First-principles data

| compound | space group | system | functional | remark | result |
|---|---|---|---|---|---|
| clean monoclinic ZrO2(001) | - | ordered monolayer of the sulfonic acid C6H6O3S (R-SO3H → RSO3* + H*, R = phenyl, H* on a surface anion), grafting density 3.73 molecules/nm², 1 per simulation cell | rev-vdW-DF2 | this kind of calculation missed its lab check; includes a rearrangement of the surface | monolayer thickness (top atom of the uncoated surface to top atom of the molecules, excluding H) 5.4 Å |
| tausonite (SrTiO3) | - | cadmium replacing strontium | DD-RSH-CAM | - | lowest stable charge state 0.00 e |
| Al7BN8 | Cm, no. 8 | chromium replacing aluminum, ordered compound, not a random alloy, Wyckoff site 4b, 4 × N at d_avg = 1.90 Å | r²SCAN with HSE06 band edges | less sure for a partly filled d or f shell; an unsure finite-size correction; the host's gap may be too narrow; this method missed its lab check | E(3+/2+) - E_VBM 0.74 eV; E_CBM - E(3+/2+) 4.34 eV |
| the reaction CH3OH* + Cl* → CH3O* + HCl* on Mo(110) precovered with 5.3 Cl per nm² | - | 1.12 nm² cell | optB88-vdW//rev-vdW-DF2 | the same calculation in rev-vdW-DF2 missed its lab check on clean surfaces' barriers; an adsorbed state may be short-lived; the layer rearranges into a higher form than its reference, and a lower one may exist | reverse activation energy relative to the separately adsorbed products 0.20 eV |
| alpha-cristobalite SiO2 (101) surface, single silanol coverage 4.9 /nm² | - | reaction O-Ni(acac)* + H2 → O-NiH* + Hacac (co-reactant's ligand exchange; following O-H* + Ni(acac)2 → O-Ni(acac)* + Hacac; the grafted Ni is bonded to one O and one OH of the surface), surface supercell of 1.63 nm² | rev-vdW-DF2//r²SCAN+rVV10 | r2SCAN+rVV10 missed its lab check on barriers | activation energy with respect to the adsorbed reactant 1.32 eV; transition-state energy relative to the separated reactants 1.28 eV; reverse activation energy from the adsorbed products 0.23 eV; overall activation energy, largest rise from any state to a later one, with desorption included 1.91 eV |
| monoclinic HfO2 | P2_1/c, no. 14 | pair made of tin replacing hafnium and an interstitial nitrogen atom, ground-state configuration in each charge state | DD-r²SCAN | the supercell may bias an open shell's anisotropy; not checked against measurements | lowest principal elastic dipole moment at charge 0 (positive sign: defect expands the lattice) -4.4 eV; intermediate eigenvalue of the elastic dipole tensor in charge state 0 (positive for lattice expansion) 9.1 eV; largest principal value of the elastic dipole tensor in charge state 0 (positive for lattice expansion) 13.9 eV |
| second TS of hydrolytic Al–Sb bond scission by H2O in aqueous Al(OH)2(H2O)-SbH2 (a molecular model of AlSb) | - | 3 further explicit waters, in pure water, hydrolysis; at this point: H transfer | ωB97M-V/SMD//B3LYP-D4 | - | IAO charge q(Sb) of the leaving atom -0.18 e |
| wurtzite AlN | - | pair made of oxygen replacing nitrogen and titanium replacing aluminum, ground-state configuration in each charge state | HSE06 | not checked against measurements | lowest principal value of the force dipole tensor at defect charge q = +1, Fermi level at the top of the valence band (positive when it dilates the crystal) 3.1 eV; middle of the three eigenvalues of the elastic dipole P, charge state q = +1, Fermi level pinned at the VBM, P > 0 for expansion 4.0 eV; highest elastic dipole principal value for the defect with charge +1, Fermi level at the top of the valence band (expansion positive) 6.4 eV |
| organosilicate glass (SiCOH) with CH3/Si = 1/3 (Si30C10O55H30 model) | - | reaction Si-CH3 + H2S → Si-SH + CH4 of one molecule with one Si-CH3 bond, one bond chosen for a low TS, 1.84 Å long, coordination 3 O + 1 C at the attacked Si and 3 H + 1 Si at the leaving C, angles to the bond at that C 109°, 111°, 112° | rev-vdW-DF2 on r²SCAN+rVV10 geometries | barely checked against measurements; the glass is a bond-switching model; probably about 0.2 eV too low, to judge by coupled cluster on molecules | TS energy (relative to the isolated molecule and bare glass) 1.90 eV; reaction barrier measured from the molecule's most stable state beside the bond 2.37 eV |
| six-coordinate site of α-AlF3(01-12) | - | ligand transfer F* + AlCl(CH3)2 → Cl* + AlF(CH3)2, which hands Cl to a top Al atom (originally bonded to 6 F; already with 2 Cl in place of as many F), cell area 1.92 nm² | r²SCAN+rVV10 | - | ΔZPE_ads (before reaction) 0.03 eV |
| Cu | Fm-3m, no. 225 | ordered substitutional alloy with Li occupying 1/16 of the Cu sites, neutral Cu15Li cell of space group Im-3m, uniaxial tension along [110], other stress components relaxed | RPBE | - | tensile Cauchy stress σ at a strain of 10% 3.64 GPa |
| otherwise H-terminated Ge(001)-(2×1) | - | reaction Si(SiH3)4(g) → Si(SiH3)3* + SiH3* (dissociative adsorption) at the two atoms of one dimer (bare Ge and bare Ge), surface supercell of 2.56 nm² | HSE06-D3(BJ)//r²SCAN+rVV10 with a ωB97M-V cluster correction | r2SCAN+rVV10 missed its lab check on barriers; a lower path may exist | activation energy with respect to the adsorbed reactant 1.11 eV; transition-state energy relative to the separated reactants 0.31 eV; reverse activation energy 2.91 eV; overall barrier height, largest energy difference between any state and a later, higher one 1.11 eV |
| homogeneous gas-phase protolytic reaction between TaBr3Cl2 and HCl producing TaBr2Cl3 and HBr | - | - | PBE0-D3(BJ)//ωB97X-D3(BJ) | the same calculation in ωB97M-V missed its lab check on activation energies | activation enthalpy ΔH‡ at 298 K for the singlet pathway from isolated reactants 4.9 kJ/mol |
| cubic diamond (C) | - | substitutional beryllium, charge -1, spin 1/2, about C3v symmetry, nucleus: Be with 4 C at 1.63 to 1.79 Å, part of the defect, 1.79 Å from the atom with the most spin | DD-PBE0 on HSE06 geometries | - | isotropic hyperfine coupling constant for ⁹Be 0.56 MHz; dipolar hyperfine coupling constant T of ⁹Be (A∥ = a_iso + 2T) -3.66 MHz; beryllium-9 nuclear quadrupole coupling constant (NQCC) 1.99 MHz; net spin within the atom's Voronoi cell 0.111 electrons |
| the transition state of the gas-phase protolysis SiH2I2 + H2O2 → SiH2IOOH + HI | - | singlet path | ωB97X-D3(BJ) | - | magnitude of the imaginary wavenumber 177 cm-1; Hirshfeld fragment charge (first reactant) -0.16 e |
| H-modified Al(111) (7.3 H nm⁻² added to the bare surface) | - | recoil ejection of AlH from the surface, Al at z_top − 1.58 Å (z_top = highest atom), AlH kicked as one unit along the outward normal, bonded to the surface via 2 Al-Al and 3 Al-H, A = 0.83 nm², T = 0 K | r²SCAN molecular dynamics | not checked against measurements | estimated asymptotic outward kinetic energy of AlH4 for an initial recoil energy of 4.185 eV 0.24 eV; estimated asymptotic outward kinetic energy of AlH4 for an initial recoil energy of 6.975 eV 3.23 eV |